First-principles data

Ag<sub>3</sub>PS<sub>4</sub> in #31 was studied in PET-OMat-S (machine-learned potential), where its heat of formation equals -0.20 eV/atom.

the W-Pt compound WPt<sub>2</sub> in #63 was studied in DFT-PBEsol, where its heat of formation equals -0.37 eV/atom.

LiNbSO in C2/m was studied in SOGGA (remark: doubtful: it includes the strain energy of another functional's geometry), where its heat of formation equals -1.78 eV/atom.

the Ca-Zn-Cu-Al compound Ca<sub>4</sub>Zn<sub>3</sub>Cu<sub>3</sub>Al<sub>2</sub> in #6 was studied in DFT-PBEsol, where its heat of formation equals -0.25 eV/atom.

Within r²SCAN+SOC, ordered In<sub>0.2</sub>Ga<sub>0.2</sub>Al<sub>0.6</sub>Sb in #44 (remark: doubtful: it includes the strain energy of another functional's geometry) is found to have a heat of formation of -0.25 eV/atom.

the Co-Ag compound Co<sub>3</sub>Ag in #187 was studied in DFT-HSE06 (remark: doubtful: it includes the strain energy of another functional's geometry), where its heat of formation equals 0.21 eV/atom.

Within DFT-HSE06, the Sr-Ca-Zn compound SrCa<sub>2</sub>Zn<sub>9</sub> in #166 is found to have a heat of formation of -0.23 eV/atom.

Within DFT-HSE06, the Ag-Zn compound AgZn<sub>4</sub> in #87 (remark: doubtful: it includes the strain energy of another functional's geometry) is found to have a heat of formation of 0.00 eV/atom.

Within DFT-PBEsol, Sr4Cd2BiSb3 in Cm is found to have a heat of formation of -0.82 eV/atom.

Within rMS-RPBEl, the La-Pd-Ga compound LaPdGa in #187 is found to have a heat of formation of -0.85 eV/atom.

tantalum niobium vanadium germanide (TaNbVGe<sub>2</sub>) in #26 was studied in DFT-r2SCAN, where its heat of formation equals -0.35 eV/atom.

Within DFT-HSE06, Ga<sub>2</sub>NP in #26 is found to have a heat of formation of -0.35 eV/atom.